First-principles data

Q: What does r²SCAN give for Li2TeCl6 (space group #163) (remark: doubtful: it includes the strain energy of another functional's geometry)?
A: The E − E(P-31m order, 67% unlike pairs) is -0.591 meV atom⁻¹.

Q: What does r²SCAN give for Ba2PdAg3Ga4 (space group #115)?
A: The electronic DOS in a window of about ±0.2 eV centered on the Fermi energy is 0.532 states/eV per atom.

Task: estimate the r²SCAN result for ordered ScCu2Si0.5Ge0.5C (space group #38).
Answer: electronic DOS in a window of about ±0.2 eV centered on the Fermi energy 0.402 states/eV per atom

Task: estimate the PBEsol result for Co2IrNi3Ga2 (space group #115) (under biaxial strain of +0.75% in the (001) plane).
Answer: theoretical band-gap energy 0.0 eV

Q: What does r²SCAN give for La2Cu4P3 (space group #119) (lattice fixed to that of La2Pd4P3)?
A: The electronic DOS in a window of about ±0.2 eV centered on the Fermi energy is 0.471 states/eV per atom.

Q: What does r²SCAN give for CoReO4 (space group #65)?
A: The electronic DOS in a window of about ±0.2 eV centered on the Fermi energy is 0.370 states/eV per atom.

Task: estimate the PBEsol result for V5CrFe4 (space group #123) (remark: doubtful: the run may have ended in a false, metastable or unconverged electronic or spin state).
Answer: electronic DOS in a window of about ±0.2 eV centered on the Fermi energy 1.173 states/eV per atom, spin polarization ratio near the Fermi energy 24.03 % and element-resolved orbital moment for the most magnetic element 0.008 μ_B

Task: estimate the PBEsol result for TiAlTa2O8 (space group #82) (lattice fixed to that of YAlTa2O8).
Answer: net spin moment 0.1 Bohr magnetons per atom